DFT results

At the G0W0@r2SCAN (with r2SCAN's spin-orbit coupling added) level, NaTaSe<sub>2</sub> in P-6m2 shows a calculated least direct gap by G0W0 with spin-orbit coupling of 1.57 eV and a calculated excess of the least direct gap over the band gap by G0W0 with spin-orbit coupling of 0.80 eV.
At the r²SCAN level, BaCu2Si in Pmmn shows a bulk modulus of 62 GPa.
According to r2SCAN+rVV10, Ba<sub>2</sub>Sb(110) surface in I4/mmm (remark: perhaps lowered by a distortion) has a surface energy of 0.44 J/m².
At the r²SCAN level, SiC in Pmn21 shows a calculated least direct gap of 3.18 eV. In the lab, SiC (cubic, F-43m) shows a smallest direct gap of 6.0 eV (300 K).
At the r²SCAN level, Ni<sub>9</sub>Si(010) surface in Cmmm shows a surface energy of 2.35 J/m².
At the r2SCAN+U, harmonic level, YNiWO6 in Pna21 shows a lowest optical phonon at Γ (negative if imaginary) by r2SCAN+U of 79 cm⁻¹, a highest phonon at Γ without the LO shift by r2SCAN+U of 857 cm⁻¹, a lowest phonon among the waves that double the cell (negative if imaginary) by r2SCAN+U of 48 cm⁻¹, a most imaginary phonon (negative, or 0 if there is none) by r2SCAN+U of 0 cm⁻¹, a top of the phonon spectrum by r2SCAN+U of 864 cm⁻¹ and a mean phonon frequency by r2SCAN+U of 378 cm⁻¹.
At the r²SCAN level, the (0001) surface of KSc6Zr2N9 in P-3m1 shows a work function of 1.80 eV.
At the r²SCAN level, Mo<sub>2</sub>Pt in C2/m shows a bulk modulus of 280 GPa.
According to r²SCAN, D8m pentatungsten trisilicide has a shear modulus of 137 GPa and a Young's modulus of 354 GPa.
At the r²SCAN level, Co<sub>3</sub>CuGe<sub>4</sub> in Pm shows a volume of 13.3 Å³ per atom.
According to r²SCAN, Ta<sub>5</sub>Ag(001) surface in C2/m has a surface energy of 0.88 J/m².
According to r²SCAN, FeNi<sub>4</sub>N in Cmmm has a volume of 10.3 Å³ per atom.